Computed values

| crystal | theory | remark | result |
|---|---|---|---|
| amorphous Al39B38Si23 oxynitride with 47% N | r2SCAN+rVV10 | a learned potential made the glass | dens. 2.633 g/cm3; elastic modulus 134 GPa; mean number of nearest neighbours around a cation 3.74; average distance between bonded atoms 1.681 angstrom; formation energy relative to the pure elements -1.97 eV per atom |
| amorphous Si0.79B0.16Ti0.05O1.92 | r2SCAN+rVV10 | a learned potential made the glass | dens. 2.239 g/cm3; elastic modulus 58.0 GPa; mean number of nearest neighbours around a cation 3.83; average distance between bonded atoms 1.598 angstrom; formation energy relative to the pure elements -2.91 eV per atom |
| amorphous B0.44Si0.42Zr0.14O1.78 | r2SCAN+rVV10 | a learned potential made the glass | dens. 2.563 g/cm3; elastic modulus 47.4 GPa; mean number of nearest neighbours around a cation 3.77; average distance between bonded atoms 1.613 angstrom; formation energy relative to the pure elements -2.87 eV per atom |
| amorphous Sn0.67Zn0.33O1.67 | r2SCAN with HSE06's shift | a learned potential made the glass | refractive index (633 nm) 2.078 |
| amorphous In92Hf8 oxide | r2SCAN with HSE06's shift | a learned potential made the glass | refractive index (633 nm) 2.132 |
| amorphous Sc29Ti27Zr25La19 oxide | r2SCAN with HSE06's shift | a learned potential made the glass | computed Tauc-plot optical bandgap 4.61 eV; refractive index (633 nm) 2.151 |
| amorphous Si0.36Sb0.1Se0.4S0.14 | r2SCAN with HSE06's shift | a learned potential made the glass; this method failed a lab check: Tauc gap, between like materials | computed Tauc-plot optical bandgap 1.88 eV |
| amorphous Ni85Zr15 | r²SCAN | a learned potential made the glass | dens. 8.684 g/cm3; average coordination number 12.2; average distance between bonded atoms 2.571 angstrom; formation energy relative to the pure elements -0.149 eV per atom |